Calculations on Fe on Ga's site next to interstitial N in wurtzite GaN in P63mc (charge 0, spin 2, about Cs symmetry, nucleus: Ga with 4 N at 1.92 to 1.93 Å, 3.34 Å from the atom with the most spin, mean of 2 alike) with DD-PBE0 on HSE06 geometries (remark: the isotropic part lacks core polarization) yield an isotropic hyperfine parameter a(⁶⁹Ga) of 12.6 MHz and a ⁶⁹Ga anisotropic hyperfine parameter b (A∥ = a + 2b) of 1.44 MHz.